First-principles data

According to DFT-r2SCAN, H at an interstitial site in amorphous InGaZnO4 formed by cooling at 270 K/ps (charge state -1, H–Ga bonds 1.58 and 2.15 Å, H–In bond 2.24 Å, shortest H–O distance 2.38 Å) (remark: a learned potential made the glass; this method's wavenumbers just missed their lab check) has a highest harmonic vibrational frequency of H of 1884 cm^-1 and a Bader charge of the hydrogen atom of -0.48 e.